DFT results

Task: estimate the vdW-DF-cx result for ZrPt8 intermetallic (I4/mmm, tetragonal).
Answer: DOS within ~0.2 eV of EF 0.935 states/eV per atom

Task: estimate the r2SCAN+SOC result for Pd5Cu3 intermetallic (P4/mmm, tetragonal) (cell parameters taken from Au5Cu3).
Answer: DOS within ~0.2 eV of EF 0.948 states/eV per atom